monoclinic Pt5In2S6 [P21/c]
functional: r2SCAN shifted to the HSE06 gap
refractive index along the b axis at 589 nm: 3.68
n(589 nm) nearly ⊥ ab: 3.84
index of refraction at 6° to the a-axis for a wavelength of 589 nm: 4.25

hexagonal Mg7Ga4 [P-6m2]
functional: DFT-r2SCAN
Drude plasma frequency: 5.34 eV
root-mean-square Fermi velocity: 8.88 ×10⁵ m/s
ρλ: 17.0 ×10⁻¹⁶ Ω m²
lowest plasma frequency ω_p: 3.95 eV
largest principal plasma frequency: 7.38 eV
electrical resistivity times electron mean free path (ρ·λ) for transport along the best axis: 10.4 ×10⁻¹⁶ Ω m²

orthorhombic Y3Ru2Ge3 [Cmcm]
functional: DFT-r2SCAN
⟨V_Bader⟩(Y): 16.1 Å3
⟨V_Bader⟩(Ru): 22.5 Å3
⟨V_Bader⟩(Ge): 22.5 Å3

monoclinic TiNbTe4 [C2/m]
functional: r2SCAN+rVV10
avg. Im ε_inter for λ from 800 to 2500 nm: 19